Simulation summary

| Crystal | Symmetry | System | Theory | Remark | Surface energy [J/m2] |
|---|---|---|---|---|---|
| FeZn₂ | No. 141 | (001)-oriented surface, thickness t = 21.8 Å | HSEsol | doubtful: it includes the strain energy of another functional's geometry | 1.85 |
| HRbS | No. 63 | (100)-oriented surface, thickness t = 12.2 Å | r2SCAN | - | 0.20 |
| Au₃Pt | No. 139 | (100)-oriented surface, thickness t = 4.1 Å | HSE06 | doubtful: it includes the strain energy of another functional's geometry | 1.26 |
| Np2Pd2In | P4/mbm | (100) surface, 7.5 Å film | PET-OMat-S (machine-learned potential) | not the ground state | 1.16 |
| As₂BaCaCd | No. 36 | (010)-oriented surface, thickness t = 8.8 Å | BLYP | doubtful: it includes the strain energy of another functional's geometry | 0.50 |
| Ti4Ta4W3 | C2/m | (100) surface, 14.4 Å film | EAM (force field) | - | 1.50 |
| O₄SiTi | No. 65 | (010)-oriented surface, thickness t = 12.6 Å | LDA+U | doubtful: it includes the strain energy of another functional's geometry | 1.39 |
| Y3Al | Pm-3m | (111) surface, 10.9 Å film | SCAN+rVV10 | doubtful: it includes the strain energy of another functional's geometry | 1.17 |
| CaScCu2Ge2 | P-3m1 | (11-20) surface, 6.3 Å film | HSE06 | doubtful: it includes the strain energy of another functional's geometry | 1.38 |
| CoSnZn | No. 40 | (010)-oriented surface, thickness t = 8.1 Å | r2SCAN | doubtful: the cells may be in different spin or electronic states, so their differences needn't come from the stated change | 1.04 |
| AuCu₂S₄Si | No. 121 | (100)-oriented surface, thickness t = 8.0 Å | r²SCAN+SOC | doubtful: it includes the strain energy of another functional's geometry | 0.52 |
| HfNNb₂ | No. 129 | (100)-oriented surface, thickness t = 4.9 Å | r2SCAN | - | 2.42 |
| GaO₄V | No. 12 | (001)-oriented surface, thickness t = 6.2 Å | optB88-vdW | doubtful: it includes the strain energy of another functional's geometry | 0.45 |
| HfLaN₃Nb | No. 11 | (100)-oriented surface, thickness t = 11.1 Å | HSE06 | doubtful: it includes the strain energy of another functional's geometry | 2.22 |
| N₂NbY | No. 194 | (112̄0)-oriented surface, thickness t = 4.7 Å | r2SCAN | - | 2.42 |
| Ca₂Mg₃Zn | No. 194 | (101̄0)-oriented surface, thickness t = 10.6 Å | MACE-MPA-0 (machine-learned potential) | - | 0.61 |
| AsLaPdRhSb | No. 129 | (100)-oriented surface, thickness t = 4.5 Å | PBEsol | - | 1.01 |
| AlCoF₆ | No. 148 | (101̄0)-oriented surface, thickness t = 7.2 Å | LDA | doubtful: it includes the strain energy of another functional's geometry | 1.16 |
| Ni6SnTe2 | I4mm | (100) surface, 7.5 Å film | MACE-MPA-0 (machine-learned potential) | - | 1.13 |
| LaNiSiN | P4/nmm | (100) surface, 3.8 Å film | optB86b-vdW | doubtful: it includes the strain energy of another functional's geometry | 1.56 |
| Ti₂V₄W₃ | No. 164 | (112̄0)-oriented surface, thickness t = 8.7 Å | r²SCAN+D3(BJ) | doubtful: it includes the strain energy of another functional's geometry | 3.18 |
| CuIn3 | P21/m | (010) surface, 7.9 Å film | r2SCAN | - | 0.65 |
| AgCd₂GaSe₄ | No. 121 | (100)-oriented surface, thickness t = 12.0 Å | HISS | doubtful: it includes the strain energy of another functional's geometry | 0.57 |
| Nb2Au | P4/nmm | (100) surface, 10.1 Å film | MACE-MPA-0 (machine-learned potential) | - | 1.89 |
| Ir₂Ni₈Zn | No. 12 | (100)-oriented surface, thickness t = 12.2 Å | r2SCAN | - | 2.84 |
| Au₄GeMg₅ | No. 123 | (101)-oriented surface, thickness t = 9.5 Å | HSE06 | doubtful: it includes the strain energy of another functional's geometry | 1.02 |
| Pb4SnTe5 | Immm | (100) surface, 4.5 Å film | PBEsol | - | 0.25 |
| Al₄As₂PSb | No. 121 | (100)-oriented surface, thickness t = 11.5 Å | r2SCAN | - | 1.19 |
| Al₂CuNi | No. 160 | (112̄0)-oriented surface, thickness t = 6.8 Å | LDA | doubtful: it includes the strain energy of another functional's geometry | 1.72 |
| Cs₂PbS₄Zn₂ | No. 12 | (010)-oriented surface, thickness t = 6.1 Å | HSE06 | - | 0.37 |
| AuInTe₃Zr | No. 11 | (010)-oriented surface, thickness t = 4.1 Å | r2SCAN | doubtful: it includes the strain energy of another functional's geometry | 0.22 |
| GeNTi₂ | No. 166 | (112̄0)-oriented surface, thickness t = 7.5 Å | r2SCAN | - | 1.83 |